DFT results

| Crystal | System | Method | Remark | Result |
|---|---|---|---|---|
| surface reaction Pt(CH₂CHCH₂)* + O* ⟶ Pt(CH₂CCH₂)* + OH* on the Pt(111) slab | - | r2SCAN+rVV10//rev-vdW-DF2 | this method puts whole depositions too far uphill | reaction energy (each species adsorbed separately) 0.32 eV |
| (2×1) Si(100) with one fluorine atom chemisorbed on each atom of the surface dimers | etch step (*Si)2(*SiF)Si• + SF4(g) → (*Si)2(*SiF)SiF + SF3(g) (the dangling bond taking F from SF4), supercell cross-section 1.18 nm² | HSE06-D3(BJ)//r2SCAN+rVV10 with a ωB97M-V cluster correction | not checked against measurements; a structure isn't fully relaxed | reaction energy (from the separated reactants to the separated products) -1.61 eV; desorption energy of the gaseous product 0.14 eV |
| surface reaction CH₃OH(ads) → CH₃(ads) + OH(ads) on CH₂CHCH₂-covered Ru(0001) (2.9 CH₂CHCH₂ per nm²) | cell cross-section 1.02 nm^2 | optB88-vdW//rev-vdW-DF2 | not checked against measurements | reaction energy (each species adsorbed separately) -0.71 eV |
| reaction ZrCl* → Zr* + Cl* on Al-terminated D023-ZrAl₃(110) | - | optB88-vdW//rev-vdW-DF2 | this method puts whole depositions too far uphill | reaction energy (each species adsorbed separately) 0.79 eV |
| NH₂/NH-terminated β-Si₃N₄(0001) (6.0 NH₂/nm², 6.0 NH/nm²) | etch step (*N)SiF3 + COF2(g) → *N(COF) + SiF4(g) (COF2 breaking the last Si-N back bond; once the site has reacted with 2 HF; the site also has a dative bond), supercell cross-section 1.50 nm² | RPBE//r2SCAN+rVV10 | not checked against measurements; other bonds change too; the by-product is still bonded; the reference surface relaxed to a lower form | reaction energy (from the separated reactants to the adsorbed products, before desorption) -0.58 eV; desorption energy of the gaseous product -0.74 eV |
| AlN (101̄0) surface, no adsorbates | etch step *AlCl2 + Cl2(g) → *AlCl2-Cl + Cl (on 1 Al and 1 N), where Cl is shared with Al (Cl2 splitting its Cl-Cl bond; once the site has reacted with 2 Cl2), 0.93 nm^2 surface supercell | rev-vdW-DF2//r2SCAN+rVV10 | not checked against measurements; other bonds change too; the product is barely a minimum; the product isn't quite the equation's | reaction energy (from the separated reactants to the product) -2.95 eV |
| Al(C₂H₅)₂Cl(a) → Al(C₂H₅)Cl(a) + C₂H₅(a), RuAl(110), Al/Ru termination | - | RPBE//rev-vdW-DF2 | this method puts whole depositions too far uphill | reaction energy (each species adsorbed separately) -0.16 eV |
| dissociation of adsorbed HfHF into adsorbed HfF and H on the Hf/N-terminated HfN(100) surface | - | r2SCAN+rVV10//rev-vdW-DF2 | this method puts whole depositions too far uphill | reaction energy (each species adsorbed separately) 0.83 eV |
| CH₃N(CH₃)CHCH₂* dissociation to N(CH₃)₂* + CH₂CH* on NiAl(100)-Al | - | rev-vdW-DF2 | not checked against measurements | reaction energy (each species adsorbed separately) -0.41 eV |
| Cl transfer to the surface (SiH₃Cl* → SiH₃* + Cl*) on the Si-terminated NbSi₂(101̄2) slab with a preadsorbed Br layer of 6.5 atoms nm⁻² | cell cross-section 1.53 nm^2 | RPBE//rev-vdW-DF2 | not checked against measurements; the surface itself rearranges | reaction energy (each species adsorbed separately) 0.84 eV |
| bond scission of adsorbed CHCHO that gives CHCO* and H* on rhodium (100) | - | rev-vdW-DF2 | not checked against measurements | reaction energy (each species adsorbed separately) -0.13 eV |
| the reaction Cu(dmap)2* → Cu(CH3N(CH2)CH2CH(CH3)O)(dmap)* + H* on Al/Cu-terminated θ-CuAl2(101) | dmap: 1-dimethylamino-2-propoxide | r2SCAN+rVV10//rev-vdW-DF2 | this method puts whole depositions too far uphill; a bond is so stretched that an adsorbate may be little more than its pieces; the surface itself rearranges | reaction energy (each species adsorbed separately) 0.04 eV |
| the reaction TaF* → Ta* + F* on Si-terminated TaSi2(10-12) precovered with 15.7 Si per nm² | 1.53 nm² cell | RPBE//rev-vdW-DF2 | this method puts whole depositions too far uphill; the surface itself rearranges; the layer rearranges into a lower form than its reference; an adsorbed state may be short-lived; the layer has a lower arrangement that the search missed; the layer is metastable | reaction energy (each species adsorbed separately) 0.62 eV |
| amorphous WO3 | reaction W-O + HCl → W-Cl + H-O of one molecule with one W-O bond, at one 1.81 Å bond picked as typical, with the attacked W bonded to 4 O, and the leaving O to 2 W at an angle of 124° to the bond | r2SCAN+rVV10 | this method missed its lab check on reaction energies; a learned potential made the glass; its cells are open ones, with large voids; the search is unsure in glasses with a metal; the attacked bond doesn't fully break | reaction energy (from the free gas and the empty glass, negative if favourable) -0.14 eV |
| amorphous SiO2 with 4.1 OH per nm² | reaction O-H* + O-SnMe(NMe2)2* → (O)2SnMe(NMe2)* + HNMe2 (later ligand exchange; following O-H* + SnMe(NMe2)3 → O-SnMe(NMe2)2* + HNMe2; the grafted Sn is bonded to one O of the surface), 1.45 nm² cell | HSE06-D3(BJ)//r2SCAN+rVV10 with a ωB97M-V cluster correction | not checked against measurements; one patch of a glass that a learned potential made | reaction energy (to the separated products) 0.58 eV; reaction energy (to the adsorbed products, before desorption) -0.43 eV; desorption energy of the gaseous product 1.01 eV |
| breakup of surface-bound CH₂ into an adsorbed CH fragment and one hydrogen adatom on the scandium/silicon-terminated (010) face of ScSi (c the shortest axis, b the longest) | - | RPBE//rev-vdW-DF2 | not checked against measurements | reaction energy (each species adsorbed separately) -0.18 eV |
| Hf(CH₃NCH₂)* → Hf* + CH₃NCH₂* on the Si-terminated HfSi(210) surface (b < c < a setting) | - | RPBE//rev-vdW-DF2 | this method puts whole depositions too far uphill | reaction energy (each species adsorbed separately) 1.51 eV |
| OCHC(C)CHO(ads) → CCCHO(ads) + HCO(ads) on Ir(100) | - | rev-vdW-DF2 | not checked against measurements | reaction energy (each species adsorbed separately) -0.12 eV |
| bond scission in adsorbed COH yielding CO* + H* on the Si/Ti-terminated (131) plane of the C54 polymorph of TiSi₂ (Miller indices for a < b < c) | - | RPBE//rev-vdW-DF2 | not checked against measurements | reaction energy (each species adsorbed separately) -0.84 eV |
| Ge(111), with one F on each top Ge atom | etch step (*Ge)GeF3 + F(g) → *Ge• + GeF4(g) (F• breaking the last Ge-Ge back bond; once the site has reacted with 2 F2), 1.25 nm² cell | HSE06-D3(BJ)//r2SCAN+rVV10 | not checked against measurements; an adsorbed atom starts beneath the surface; its electronic state is in doubt | reaction energy (from the separated reactants to the adsorbed products, before desorption) -3.49 eV; desorption energy of the gaseous product 0.37 eV |
| reaction Ni(acac)2* → Ni(acac)* + acac* on Al-terminated Ni2Al3(10-11) | acac: acetylacetonate | RPBE//rev-vdW-DF2 | this method puts whole depositions too far uphill | reaction energy (each species adsorbed separately) -1.36 eV |
| Si₀.₅Ge₀.₅(100)-2×1 with one H saturating the dangling bond of each dimer atom | etch step (*Si)Si(OH)3 + H2O(g) → *SiH + Si(OH)4(g) (H2O breaking the last Si-Si back bond; once the site has reacted with 2 H2O), on the Si atom starting with three Si–O bonds (1.63, 1.64, 1.64 Å) and one Si–Si bond (2.35 Å), rupture of the 2.35 Å bond, 1.22 nm² per cell | HSE06-D3(BJ)//r2SCAN+rVV10 | not checked against measurements; may include the relief of strain in an etched pit; one random arrangement of the alloy | reaction energy (from the separated reactants to the separated products) -0.83 eV; reaction energy (from the separated reactants to the adsorbed products, before desorption) -1.36 eV; desorption energy of the gaseous product 0.54 eV |